Calculated properties

| Formula | Space group | System | Functional | Remark | Result |
|---|---|---|---|---|---|
| amorphous InZnO_x (In/Zn = 1/5) | - | Zn atom (bonded to 4 O at 1.96 to 2.06 Å), quenched, defect-free, sample ID 3 | HSE06 on r2SCAN geometries | such values missed their lab check; a learned potential made the glass | ⁶⁷Zn NMR quadrupolar coupling parameter C_Q -11.6 MHz |
| aqueous-phase scission of the Si-O linkage by H$_3$PO$_4$ in the Si(OSiH$_3$)$_2$(CH$_3$)-OSiH$_3$ cluster representing a low-κ SiCOH dielectric | - | 3 additional explicit H₂O, etchant at 1 mol L⁻¹, associative reaction path | r2SCAN-D4/SMD//B3LYP-D4 | this method missed its lab check; the change with temperature is unreliable | per-bond log10 TST rate (rate in s⁻¹) for 1 M etchant at T = 80 °C -1.3; per-bond log10 TST rate (rate in s⁻¹) for 1 M etchant at T = 160 °C -0.7 |
| GaN, layered hexagonal, buckling suppressed by constraint, In dopant on 8.33% of cation sites | - | pinned to the wurtzite polymorph's (0001) surface mesh, biaxial in-plane strain of -1%, cation disorder from a single Ga$_{44}$In$_4$N$_{48}$ SQS | DFT-LDA | not checked against measurements | relative energy (wurtzite film = 0) 622.3 meV per formula unit |
| Al2Sc | Fd-3m | free-standing 0.65 nm thick (111) film, 5 atomic layers, both faces Al-terminated and cut 1.64 Å above the next Sc layer, 300 K, current along [1-21] | RPBE on rescaled r2SCAN geometries | not checked against measurements; very sensitive to the Fermi level | width-normalised ballistic conductance for a chemical potential shift of -0.2 eV 5.24 G₀/nm; width-normalised ballistic conductance for a chemical potential shift of -0.1 eV 5.85 G₀/nm; width-normalised ballistic conductance for a chemical potential shift of +0.1 eV 2.54 G₀/nm; width-normalised ballistic conductance for a chemical potential shift of +0.2 eV 2.59 G₀/nm |